Calculated properties

Within rev-vdW-DF2, the elementary step cyclo[CH(O)CH2CH2CHCHCH2CH2CH]* + O* -> cyclo[CCH(O)CH2CH2CHCHCH2CH2]* + OH* on the Rh(100) surface (remark: not checked against measurements) is found to have a ΔEr (each adsorbed species calculated separately) of -0.69 eV.